compound, space group, system, functional, remark, formation energy E_f [eV]
tetragonal Ge₄Si₃, #119, "neutral H interstitial defect, 28-atom host supercell, Si-rich regime", LDA, doubtful: it includes the strain energy of another functional's geometry, 1.2
rhombohedral B₂NP, #160, "neutral B on the P site (site 2 of 2), 32-site supercell, all Δμ = 0 relative to the elemental phases", PET-OMat-S (machine-learned potential), -, 1.2
trigonal Au₃Ag₃In₂, #156, "neutral Ag on the In site (next to 3 Ag and 6 In), 32-site supercell, all Δμ = 0 relative to the elemental phases", PET-MAD-S 1.6 (machine-learned potential), -, -0.4
triclinic ordered GeS₀.₃₇₅Se₀.₁₂₅Te₀.₅, #1, "neutral F interstitial defect, 32-site supercell, all Δμ = 0 relative to the elemental phases", LDA, doubtful: it includes the strain energy of another functional's geometry, -2.6
monoclinic InGa₆P₂As₅, #8, "neutral Ga vacancy (site 1 of 6), 28-site supercell, all Δμ = 0 relative to the elemental phases", r2SCAN, -, 3.9
rhombohedral La₂PTe, #160, "neutral Te on the P site, 28-site supercell, all Δμ = 0 relative to the elemental phases", HSE06, doubtful: it includes the strain energy of another functional's geometry, 0.2
trigonal TaMo₄CN₄, #156, "neutral Mo vacancy (site 4 of 4), 40-site supercell, all Δμ = 0 relative to the elemental phases", HSE06, doubtful: it includes the strain energy of another functional's geometry, 3.4
monoclinic VMo₃Ge₅Si₃, #6, "neutral Si vacancy (next to 2 Ge, 2 Mo and 2 V), 24-site supercell, all Δμ = 0 relative to the elemental phases", PBEsol, -, 3.6
trigonal TaSn₃S₂Se₆, #156, "neutral Se vacancy (site 1 of 6), 48-site supercell, all Δμ = 0 relative to the elemental phases", TM, doubtful: it includes the strain energy of another functional's geometry, 1.9
rhombohedral Sc₂Co₃Ga, #166, "neutral Ga vacancy, 24-site supercell, all Δμ = 0 relative to the elemental phases", r2SCAN, "doubtful: the cells may be in different spin or electronic states, so their differences needn't come from the stated change", 0.9
hexagonal ordered SrAuP₀.₅As₀.₅, #187, "neutral Au vacancy (next to 3 P), 24-site supercell, all Δμ = 0 relative to the elemental phases", PBEsol, -, 1.0
orthorhombic ordered In₀.₆Ga₀.₄P, #44, "neutral Cu interstitial defect, 30-site supercell, all Δμ = 0 relative to the elemental phases", vdW-DF2, doubtful: it includes the strain energy of another functional's geometry, 2.5
Pt4Pd5In4, P-1, "neutral Pt vacancy (site 1 of 2), 26-atom cell, from the pure elements", HSE06, doubtful: it includes the strain energy of another functional's geometry, 1.2
tetragonal Co₂PtNi, #139, "neutral Pt on the Co site, 36-site supercell, all Δμ = 0 relative to the elemental phases", PBEsol, -, 0.1
MgCd2Zn3Te6, Pmm2, "neutral Zn vacancy (site 3 of 3), 24-atom cell, from the pure elements", r2SCAN+D4, -, 2.9
GaBP2, Pm, "neutral Li interstitial, 24-atom cell, from the pure elements", r2SCAN, -, 1.0